the aqueous [Pd(C2O4)(H2O)2] complex (square planar, singlet, ligand bound by 2 carboxyl O; ligand, in any protonation state: oxalate) was studied in ωB97M-V/SMD//B3LYP-D4 with 12 explicit outer waters, where its total outer-water charge (IAO) equals 0.20 e. the gas-phase dissociative ionization e⁻ + SiMe2(CF3) → SiMe(CF3) + CH3⁺ + 2 e⁻ was studied in PBE0-D3(BJ)//ωB97X-D3(BJ) (remark: not checked against measurements), where its thermochemical threshold at 0 K equals 12.85 eV.